With PET-MAD-S 1.6 (machine-learned potential), we obtain for the (010) RbKAu2 surface in Amm2 (14.1 Å thick layer) a γ_surf of 0.4 J m⁻².
With PET-MAD-S 1.6 (machine-learned potential), we obtain for the (110) MgLaAgIn surface in F-43m (12.9 Å thick layer) a γ_surf of 0.8 J m⁻².